DFT results

r2SCAN predicts that Ho2Cu4GaSi3 (P4mm) has a r2SCAN square-wire resistivity ρ (w = 8 nm, T = 300 K, any SOC correction included) of 27.2 μΩ·cm, a Drude relaxation time at room temperature (r2SCAN, with any spin-orbit correction) of 16.7 fs, a Ziman resistivity ρ_e-ph at T = 77 K (r²SCAN plus SOC correction, if any) of 1.67 μΩ·cm, a Drude plasma frequency from r2SCAN, SOC-corrected where applicable of 5.13 eV, a temperature coefficient of the phonon-limited resistivity at room temperature (r2SCAN, with any spin-orbit correction) of 0.374 % per K and a ratio of worst-direction to best-direction resistivity in r2SCAN, after any SOC correction of 1.04.
r2SCAN gives β-NiAl a r2SCAN square-wire resistivity ρ (w = 8 nm, T = 300 K, any SOC correction included) of 15.1 μΩ·cm, a Drude relaxation time at room temperature of 16.77 fs, a Ziman resistivity ρ_e-ph at T = 77 K (r²SCAN plus SOC correction, if any) of 0.76 μΩ·cm, an unscreened plasma frequency ω_p from the r²SCAN functional of 7.30 eV, a temperature coefficient of the phonon-limited resistivity at room temperature (r2SCAN, with any spin-orbit correction) of 0.373 % per K and a ratio of worst-direction to best-direction resistivity in r2SCAN, after any SOC correction of 1.00.
r2SCAN gives Sc3InN2 (P63/mmc) a r2SCAN square-wire resistivity ρ (w = 8 nm, T = 300 K, any SOC correction included) of 21.5 μΩ·cm, a Drude relaxation time at room temperature (r2SCAN, with any spin-orbit correction) of 16.3 fs, a Ziman resistivity ρ_e-ph at T = 77 K (r²SCAN plus SOC correction, if any) of 2.33 μΩ·cm, a Drude plasma frequency from r2SCAN, SOC-corrected where applicable of 4.11 eV, a temperature coefficient of the phonon-limited resistivity at room temperature (r2SCAN, with any spin-orbit correction) of 0.405 % per K and a resistivity anisotropy ρ_max/ρ_min of 15.43.
r2SCAN predicts that Ba2Nb5O9 (P4/mmm, No. 123) has a r2SCAN square-wire resistivity ρ (w = 8 nm, T = 300 K, any SOC correction included) of 39.4 μΩ·cm, a Drude relaxation time at room temperature (r2SCAN, with any spin-orbit correction) of 21.7 fs, a Ziman resistivity ρ_e-ph at T = 77 K (r²SCAN plus SOC correction, if any) of 1.65 μΩ·cm, a Drude plasma frequency from r2SCAN, SOC-corrected where applicable of 3.08 eV, a temperature coefficient of the phonon-limited resistivity at room temperature (r2SCAN, with any spin-orbit correction) of 0.451 % per K and a ratio of worst-direction to best-direction resistivity in r2SCAN, after any SOC correction of 6.37.